{"compound": "K3Ba2RuO6", "space_group": "C2/m, monoclinic", "method": "r²SCAN", "⟨q_Bader⟩(K) [e]": 0.81, "⟨q_Bader⟩(Ba) [e]": 1.52, "⟨q_Bader⟩(Ru) [e]": 2.04, "⟨q_Bader⟩(O) [e]": -1.25}
{"compound": "Cr3RhIr4", "space_group": "I4/mmm", "method": "r²SCAN", "magnitude of the Cr spin magnetic moment with spin-orbit coupling [μ_B]": 2.58, "magnitude of the Rh spin magnetic moment with spin-orbit coupling [μ_B]": 0.42, "magnitude of the Ir spin magnetic moment with spin-orbit coupling [μ_B]": 0.18}
{"compound": "Rb4IrSbCl12", "space_group": "P4/mmm, tetragonal", "method": "r²SCAN+rVV10", "ρλ product along the least favorable axis [×10⁻¹⁶ Ω m²]": 671}
{"compound": "YSc2S4", "space_group": "Cmcm, orthorhombic", "method": "r²SCAN", "single-crystal elastic constant C44 [GPa]": 35.8, "single-crystal elastic constant C55 [GPa]": 47.8, "single-crystal elastic constant C66 [GPa]": 67.2}